We ran r2SCAN on Nb3TiLaBa4O15 (P3m1) and found that its mean atoms-in-molecules (AIM) charge on Ba is 1.59 e, its mean atoms-in-molecules (AIM) charge on La is 2.22 e, its mean atoms-in-molecules (AIM) charge on Ti is 2.31 e, its mean atoms-in-molecules (AIM) charge on Nb is 2.80 e and its mean atoms-in-molecules (AIM) charge on O is -1.29 e.
When Pb2Cs3I2Cl5 (I4/mmm) is calculated with r2SCAN+rVV10, the mean atoms-in-molecules (AIM) charge on Cs is 0.87 e, the mean atoms-in-molecules (AIM) charge on Pb is 1.25 e, the mean atoms-in-molecules (AIM) charge on I is -0.70 e and the mean atoms-in-molecules (AIM) charge on Cl is -0.74 e.
When ZrW14Mo (Cmmm) is calculated with r2SCAN, the mean atoms-in-molecules (AIM) charge on Zr is 1.26 e, the mean atoms-in-molecules (AIM) charge on W is -0.09 e and the mean atoms-in-molecules (AIM) charge on Mo is 0.06 e.
We ran r2SCAN+rVV10 on TiCs2TeS2 (Cmcm) and found that its mean atoms-in-molecules (AIM) charge on Cs is 0.78 e, its mean atoms-in-molecules (AIM) charge on Ti is 1.76 e, its mean atoms-in-molecules (AIM) charge on Te is -1.06 e and its mean atoms-in-molecules (AIM) charge on S is -1.13 e.